Simulation summary

When gaseous InCl(StBu) (name: (tert-butanethiolato)chloroindium) is calculated with ωB97M-V//ωB97X-D3(BJ) (remark: not checked against measurements), the adiabatic electron affinity is 2.84 eV. When an O atom (neighbours In at 2.05 Å (which has 5 O), In at 2.09 Å (5 O), In at 2.18 Å (6 O); 2.54 Å from the defect) at an O vacancy (charge 0; the missing O was bonded to 4 In; nearest metals In at 1.9 Å, In at 2.1 Å, In at 2.2 Å, In at 2.4 Å and Zn at 3.5 Å) in amorphous In-Zn oxide (In:Zn = 1:1) is calculated with HSE06 on r2SCAN geometries (remark: such values missed their lab check; a learned potential made the glass; it may ionize in a larger cell), the quadrupole coupling C_Q of ¹⁷O is -3.80 MHz and the field-gradient asymmetry η is 0.48. When (Y, Nb)-codoped t-Hf$_{0.5}$Zr$_{0.5}$O$_2$ (P42/nmc) with dopants on 12.5% and 12.5% of cation sites, respectively (zero stress, one Hf$_{12}$Zr$_{12}$Y$_4$Nb$_4$O$_{64}$ special quasirandom structure (SQS)) is calculated with r2SCAN+rVV10, the effective coordination number of Y is 7.8, the mean bond length of Y is 2.312 Å, the effective coordination number of Hf is 6.8, the mean bond length of Hf is 2.145 Å, the effective coordination number of Zr is 6.7 and the mean bond length of Zr is 2.150 Å. We ran transition-state theory on rev-vdW-DF2//r2SCAN+rVV10 on the reaction aniline → NHPh* + H* (by N-H scission) on bare NiSi(010) slab cut from the Pnma cell with b as its shortest edge (cell footprint 1.13 nm², gas pressure set to 10 Pa) (remark: this method missed its lab check on sticking probabilities; the slab has a lower form) and found that its Arrhenius activation energy of the reaction from the adsorbed state (250 °C) is 0.75 eV, its log10 of the rate constant of the reaction from the adsorbed state in s⁻¹ (250 °C) is 5.8, its log10 of the reverse rate constant in s⁻¹ (250 °C) is 12.4 and its log10 of the reaction probability per collision (250 °C) is 0.0. When (Sc, F) co-doped rutile TiO$_2$ with 1 Sc replacing Ti and 1 F replacing O in 8 formula units (lowest-energy config. found, stress = 0, s.g. Imm2, ideal-rutile axes a ≤ b) is calculated with DFT (PBEsol) (remark: the same calculation in PBEsol on the r2SCAN+rVV10 structure missed its lab check), the optical permittivity along a is 6.49, the optical permittivity along b is 6.49 and the optical permittivity along c is 7.54. When a Zn atom (bonded to 4 O; 3.71 Å from the defect) at interstitial H (charge +1; as a hydroxyl; nearest metals Zn at 2.2 Å, Zn at 2.4 Å, Zn at 2.5 Å, Ga at 2.5 Å and In at 2.7 Å) in a-In–Ga–Zn–O with cation ratio In:Ga:Zn = 1:1:2 is calculated with DFT (r2SCAN) (remark: not checked against measurements; a learned potential made the glass; without the cell's charged background, about 0.2 eV higher per unit of positive charge; with the core hole its sign may differ), the initial-state Zn 1s binding-energy shift (relative to its element's mean in the defect-free film) is -0.07 eV and the initial-state Zn 1s binding-energy shift (relative to the same atom without the defect) is 0.24 eV. When O_As defect near the interface between Al$_2$O$_3$ and As-terminated In$_{0.5}$Ga$_{0.5}$As(001) (4.4 Å inside the In$_{0.5}$Ga$_{0.5}$As from interface 1, where its top As-terminated (001) surface meets Al$_2$O$_3$) is calculated with HISS (remark: one site in one model; shallow levels aren't counted; includes a wider rearrangement of the stack), the stable charge with the Fermi level at the VBM of In0.5Ga0.5As is 1 e and the stable charge with the Fermi level at the CBM of In0.5Ga0.5As is -1 e. When Cu(111) slab with an Al(CH$_3$) adsorbate layer (lateral cell area: 0.9 nm²) is calculated with RPBE//rev-vdW-DF2 (remark: not checked against measurements), the mean formation energy per adsorbate (1.1 per nm², against Al(s), CH4(g) and H2(g)) is 0.22 eV, the mean formation energy per adsorbate (4.4 per nm², against Al(s), CH4(g) and H2(g)) is 0.25 eV, the mean formation energy per adsorbate (6.7 per nm², against Al(s), CH4(g) and H2(g)) is 0.29 eV, the mean formation energy per adsorbate (7.8 per nm², against Al(s), CH4(g) and H2(g)) is 0.38 eV, the mean formation energy per adsorbate (8.9 per nm², against Al(s), CH4(g) and H2(g)) is 0.58 eV and the mean formation energy per adsorbate (10.0 per nm², against Al(s), CH4(g) and H2(g)) is 0.70 eV. We ran r2SCAN+rVV10//rev-vdW-DF2 on cleavage of hydrogen from surface-bound CH$_2$N, with HCN and H both staying adsorbed, on TaSi$_2$(10-12) terminated by silicon (remark: the same calculation in rev-vdW-DF2 missed its lab check; the surface itself rearranges) and found that its activation barrier from the adsorbed reactant is 1.59 eV. We ran DFT (r2SCAN) on S trapped at a vacancy in iridium (Fm-3m) (nearest neighbors of S: 8 Ir) and found that its Bader charge of S is -0.17 e and its Bader volume of S is 12.5 Å³. When the aqueous cleavage of the Si-Ge bond of SiH2(GeH3)-GeH3 (a cluster model of SiGe) by F⁻ (3 further explicit waters, etchant at 1 mol/L, an alternative to the lowest path found, associative path) is calculated with PBE0-D3(BJ)/SMD//B3LYP-D4 (remark: this method missed its lab check; rough, as a constrained structure stands in for a saddle; ωB97M-V's barriers for Ge and SiGe are far above those from measured etch rates), the Gibbs energy barrier at 25 °C (largest rise from the reactants or any minimum reached first) is 90.9 kJ/mol. We ran rev-vdW-DF2 on the splitting of surface-bound SiN into adsorbed nitrogen and silicon atoms on Mo(110) (remark: not checked against measurements) and found that its reaction energy (each species adsorbed separately) is -0.41 eV. We ran DFT (r2SCAN) on an arsenic-vacancy complex (VSi–AsSi) in diamond cubic silicon (Fd-3m) (total spin moment of 1 μB in the 0 charge state and 0 μB in the -1 charge state) (remark: the spin is unsure; a lower electronic state was found; such values missed their lab check) and found that its relaxation energy (charge 0, from the geometry of charge -1) is 0.24 eV, its Huang Rhys factor (charge 0, from the geometry of charge -1) is 15, its effective phonon energy (charge 0, along the 0/-1 configuration coordinate) is 16 meV, its relaxation energy (charge -1, from the geometry of charge 0) is 0.23 eV, its Huang Rhys factor (charge -1, from the geometry of charge 0) is 16 and its effective phonon energy (charge -1, along the 0/-1 configuration coordinate) is 15 meV. When CoS⁺ → S⁺ + Co (gas phase) is calculated with ωB97M-V//ωB97X-D3(BJ) (remark: not checked against measurements; the double hybrid and the other functionals disagree), the dissociation energy at 0 K is 5.67 eV. We ran optB88-vdW//rev-vdW-DF2 on CH$_3$C(C)CH$_3$(a) → CH$_3$C(C)CH$_2$(a) + H(a) on the Rh(111) facet (remark: not checked against measurements) and found that its reaction energy (each species adsorbed separately) is 0.11 eV. When an O atom (neighbours Zn at 1.90 Å (which has 3 O), In at 2.08 Å (5 O), In at 2.12 Å (6 O); 2.55 Å from the defect) at interstitial H (charge 0; as H on metal; nearest metals Zn at 1.7 Å, Zn at 2.0 Å, Ga at 2.7 Å, Zn at 2.9 Å and In at 3.2 Å) in InGaZnO$_4$ in the amorphous phase is calculated with HSE06 on r2SCAN geometries (remark: a learned potential made the glass; this form is never the stable one in HSE06), the isotropic ¹⁷O hyperfine coupling is -19.0 MHz, the principal ¹⁷O hyperfine value (smallest in size) is -1.3 MHz, the principal ¹⁷O hyperfine value (middle in size) is -1.4 MHz and the principal ¹⁷O hyperfine value (largest in size) is -54.3 MHz. We ran transition-state theory on RPBE//r2SCAN+rVV10 on the reaction SiH3CH3(g) → SiH3* + CH3* (dissociative adsorption; SiH3 goes to the Ge atom and CH3 to the Si atom) at the two atoms of one dimer (bare Si and bare Ge) on H/Si(001)-(2×1), H-covered everywhere but the reaction site (lateral cell area of 2.36 nm²) (remark: r2SCAN+rVV10 missed its lab check on barriers) and found that its log10 of the rate of crossing the barrier in s⁻¹ (from the gas at 1 Torr, per free site, 400 °C) is -10.7, its log10 of the rate of crossing the barrier in s⁻¹ (from the gas at 1 Torr, per free site, 600 °C) is -7.9, its log10 of the rate of crossing the barrier in s⁻¹ (from the gas at 1 Torr, per free site, 800 °C) is -6.0 and its log10 of the rate of crossing the barrier in s⁻¹ (from the gas at 1 Torr, per free site, 1000 °C) is -4.7. We ran optB88-vdW//rev-vdW-DF2 on the reaction CH3C(C)CH* → CH3CC* + CH* on Al-terminated RuAl(100) (remark: not checked against measurements) and found that its reaction energy (each species adsorbed separately) is 1.03 eV. We ran ωB97X-D3(BJ) on gaseous CoMe2⁻ (triplet, anion of: dimethylcobalt) and found that its Co-C distance (center to ligand) is 2.020 Å and its C-Co-C angle is 180 degrees. When wurtzite AlN alloyed with Be and Ge at 25% and 25% of the cation sites, respectively (zero stress, one Al$_{24}$Be$_{12}$Ge$_{12}$N$_{48}$ special quasirandom structure (SQS)) is calculated with r2SCAN+rVV10, the static permittivity perpendicular to c (at fixed strain) is 9.15 and the static permittivity along c (at fixed strain) is 10.26. When the gas-phase protolysis Ni(CH2CHCH2)Cp + N2H4 → Ni(CH2CHCH2)(NH2NH) + CpH is calculated with ωB97M-V//ωB97X-D3(BJ) (remark: this method missed its lab check on transition metals' reaction enthalpies), the reaction enthalpy at 298 K is 81.4 kJ/mol, the Gibbs energy of reaction at 100 °C and 1 bar is 78.7 kJ/mol, the Gibbs energy of reaction at 200 °C and 1 bar is 77.5 kJ/mol, the Gibbs energy of reaction at 300 °C and 1 bar is 76.3 kJ/mol and the Gibbs energy of reaction at 400 °C and 1 bar is 75.0 kJ/mol. We ran DFT (r2SCAN) on a Zn atom (bonded to 5 O; 3.88 Å from the defect) at interstitial H (charge -1; as H on metal; nearest metals In at 1.7 Å, In at 2.1 Å, Zn at 2.9 Å, Ga at 3.0 Å and In at 3.1 Å) in a-In–Ga–Zn–O with cation ratio In:Ga:Zn = 4:2:3 (remark: such values missed their lab check; a learned potential made the glass; usually not the lowest form at this charge) and found that its quadrupole coupling C_Q of ⁶⁷Zn is -10.1 MHz and its field-gradient asymmetry η is 0.65. We ran transition-state theory on optB88-vdW//r2SCAN+rVV10 on the reaction [C4H3S]* + Ru(EtCp)2 → EtCp* + [C4H3S]Ru(EtCp)* (Ru(EtCp)2 = bis(ethylcyclopentadienyl)ruthenium) at a full inhibitor layer of thiophene (bound by thiophene → C4H3S* + ½ H2; 3.9 per nm²), less one molecule per cell, on bare TiN(100) surface (cell footprint 1.78 nm², gas pressure set to 10 Pa) (remark: not checked against measurements; from a constrained structure, not a true saddle; the final products' energy is unknown; with estimated vibrations) and found that its log10 of the net rate per site in s⁻¹, ignoring competing reactions (150 °C) is -30.4, its log10 of the net rate per site in s⁻¹, ignoring competing reactions (250 °C) is -24.2 and its log10 of the net rate per site in s⁻¹, ignoring competing reactions (350 °C) is -20.4. We ran ωB97M-V//ωB97X-D3(BJ) on gaseous Co(CO)(NO)⁺ (cation of: carbonyl(nitrosyl)cobalt) (remark: spin-contaminated) and found that its ground-state spin multiplicity is 2.